Simulation summary

crystal; space group; system; theory; result
Ti5Si3; P63/mcm, hexagonal; Cu diffusing by the vacancy mechanism, on Ti's site, paired with a vacancy of Ti; r²SCAN; "Cu magnetic moment in the lowest-energy configuration 0.01 μ_B; ground-state relaxation volume -11.0 Å^3; shortest Cu-Si distance in the lowest-energy state 2.56 Å; shortest Cu-Ti distance in the lowest-energy state 2.59 Å"
WSi2; I4/mmm, tetragonal; Cu diffusing by the vacancy mechanism, on W's site, paired with a vacancy of W; r²SCAN; "transition-state copper magnetic moment 0.0 μ_B; saddle-point relaxation volume 8.6 Å^3; nearest copper-silicon distance at the transition state 2.37 Å; nearest copper-tungsten distance at the transition state 2.86 Å"